Computed values

| crystal | symmetry | functional | small-sphere absorption in water over the 400–700 nm range [μm²/μm³] | small-sphere absorption in water over the 700–1350 nm range [μm²/μm³] |
|---|---|---|---|---|
| orthorhombic TaVMo3 | Cmcm | r2SCAN | 10 | 3.8 |
| cubic LaRhP | P213 | r2SCAN | 15 | 4.3 |
| orthorhombic PdPtGa | Pnma | r2SCAN | 18 | 4.6 |
| cubic ScZrPtCu | F-43m | r2SCAN | 24 | 6.4 |
| Ba2AgIn2 | C2/m | r2SCAN | 24 | 7.7 |
| orthorhombic BaAg7Zn5 | Imm2 | r2SCAN | 21 | 2.6 |
| tetragonal V4CrMn5 | P4/mmm | r2SCAN | 11 | 5.8 |
| rhombohedral LaPd4Ga2Al | R-3m | r2SCAN | 31 | 3.6 |
| tau-manganese aluminum | - | r2SCAN | 16 | 5.0 |
| rhombohedral Zn8Ga6Al | R-3 | r2SCAN | 4.1 | 1.3 |
| rhombohedral Sc8Sb3PTe4 | R-3m | r2SCAN | 13 | 8.4 |
| tetragonal Tb2Au2Sn | P4/mbm | r2SCAN | 17 | 4.1 |